ωB97M-V//ωB97X-D3(BJ) gives gaseous NS (name: nitrogen monosulfide) (remark: not checked against measurements) a vertical ionization energy of 9.02 eV, an adiabatic ionization energy (AIE) of 8.88 eV, an EA (vertical) of 1.04 eV and a vertical electron detachment energy of the anion of 1.47 eV.

ωB97M-V//PBE0-D3(BJ) predicts that gaseous Ru(Me-amd)2 (Me-amd: N,N'-dimethylacetamidinato) has a relative energy of the broken-symmetry singlet (triplet = 0) of 32.1 kJ mol⁻¹.